Computed values

the gas-phase reaction CH2CHNCCH2 → CH2CN + CH2CH was studied in a collision-limit estimate on CCSD(T)//PBE0-D3(BJ) with Lindemann falloff (remark: not checked against measurements), where its log10 of the upper limit to the rate constant in s⁻¹ at 300 °C in 100 Pa of N$_2$ equals -6.5.
Within r2SCAN meta-GGA, an O atom (bonded to 2 In and 2 Zn; 2.65 Å from the defect) at interstitial H (charge -1; as a hydroxyl; nearest metals In at 2.7 Å, Zn at 2.7 Å, Ga at 2.8 Å, Zn at 2.8 Å and Zn at 3.3 Å) in a-In–Ga–Zn–O with cation ratio In:Ga:Zn = 5:1:6 (remark: not checked against measurements; a learned potential made the glass; it may ionize in a larger cell; metals trap two of the electrons, and in HSE06 such forms are almost never as stable as charge +1; without the cell's charged background, about 0.2 eV higher per unit of positive charge; with the core hole its sign may differ) is found to have an initial-state chemical shift of the O 1s binding energy from its mean in the defect-free film of -0.28 eV and an initial-state oxygen 1s core-electron binding energy minus that of the same atom without the defect of 0.06 eV.
A N vacancy defect adjacent to an Y substitutional on Al (Vac$_{\mathrm{N}}$–Y$_{\mathrm{Al}}$) in aluminium nitride (Q = +2, S = 1/2, point group ~Cs) was studied in r²SCAN on HSE06 geometries, where its total aluminum spin population equals 0.54 electrons, its total nitrogen spin population equals 0.26 electrons and its total yttrium spin population equals 0.20 electrons.
the gas-phase protolysis WO2(NH2)Cl + NH3 → WO2(NH2)2 + HCl was studied in CCSD(T)//ωB97X-D3(BJ) (remark: the same calculation in ωB97M-V missed its lab check on transition metals' reaction enthalpies), where its ΔH$_{rxn}$ at 298 K equals 52.4 kJ mol⁻¹.
A Pb substitutional on Al (Pb$_{\mathrm{Al}}$) in magnesium aluminium oxide spinel was studied in DD-RSH-CAM (remark: spin-orbit coupling matters here, and is left out; a charge may not be stable; the host's gap may be too wide; this method missed its lab check), where its E(1-/2-) - E$_{VBM}$ equals 8.55 eV, its E$_{CBM}$ - E(1-/2-) equals 0.68 eV, its E(2-/3-) - E$_{VBM}$ equals 8.72 eV and its E$_{CBM}$ - E(2-/3-) equals 0.51 eV.
a single Cu adatom at a close-packed step of Pd(100) was studied in transition-state theory on RPBE with PBEsol's prefactor (remark: the same calculation in r2SCAN+rVV10 missed its lab check on barriers; the slab's magnetism may be an artefact), where its interlayer mass-transport rate per path, hopping mechanism, downward, at 25 °C equals 0.37 s⁻¹, its interlayer mass-transport rate per path, hopping mechanism, downward, at 100 °C equals 150 s⁻¹, its interlayer mass-transport rate per path, hopping mechanism, downward, at 250 °C equals 150000 s⁻¹ and its interlayer mass-transport rate per path, hopping mechanism, downward, at 400 °C equals 6.7e+06 s⁻¹.
A Si atom (in C3H9Si; bonded to 3 C, and to O of the surface) of reacted SiMe3Cl (split into C3H9Si (on O) and Cl (on Y)) on hydroxylated bixbyite Y$_2$O$_3$(111) surface with 3.1 bridging OH groups per nm² (at a coverage of 0.52/nm²) was studied in r²SCAN ΔSCF on r²SCAN+rVV10 geometries (remark: not checked against measurements; other products may be lower), where its Si 2p3/2 binding energy shift relative to Si bonded to 3 C and one Cl in gas-phase SiMe3Cl equals -2.27 eV, its initial-state part of the Si 2p3/2 shift relative to Si bonded to 3 C and Cl in gaseous SiMe3Cl equals -1.40 eV and its core-hole screening contribution to the silicon 2p3/2 shift relative to Si bonded to 3 C and Cl in gaseous Me3SiCl equals -0.87 eV.
an O vacancy with added H near the interface of amorphous Al2O3 on amorphous SiO2 (2.1 Å into the amorphous Al2O3 from interface 1) was studied in HSE06 hybrid DFT (remark: one site in one model; the passivant doesn't stay bonded at the defect; its depth differs with its charge; this method missed its lab check), where its isotropic Al-27 hyperfine coupling constant of the atom with the largest spin density, charge state +2 equals 268.5 MHz.